- LaScAl4 (Pmma), 2 + 2 superlattice: r²SCAN bulk modulus 79 GPa
- SnCdTe2 (P63mc): optPBE-vdW formation energy -0.22 eV per atom
- Ta3Al (Cmcm): optB86b-vdW formation energy -0.14 eV per atom; vs expt.: Ta3Al (phase not stated): formation enthalpy = -37.2 kJ/mol (298 K, Knudsen effusion mass spectrometry)
- AgIn3Sb2Se2 (P-4m2): SOGGA formation energy -0.14 eV per atom